At the r2SCAN+rVV10 level, triclinic BaAg2AuBr8 in P-1 shows a formation energy of -0.8 eV per atom.
At the r2SCAN+U+rVV10 level, RbCuCl3 in C2/c shows a formation energy of -1.4 eV per atom.
At the r2SCAN meta-GGA level, orthorhombic SrIrGa4 in Cmcm shows a formation energy of -0.5 eV per atom.
According to r2SCAN+rVV10, tetragonal Cs2Ag2ZrS4 in P42/mcm has a formation energy of -1.2 eV per atom.
At the r2SCAN+rVV10 level, monoclinic Cr2PaSe6 in C2/m shows a formation energy of -1.0 eV per atom.
At the r2SCAN meta-GGA level, hexagonal Y3Zr4 in P63/m shows a formation energy of 0.1 eV per atom.
According to r2SCAN meta-GGA, monoclinic Sr3EuHf4O12 in Pm has a formation energy of -3.6 eV per atom.
According to r2SCAN meta-GGA, tetragonal ordered Zr1.5Ti0.5Rh in P4/mmm has a formation energy of -0.6 eV per atom.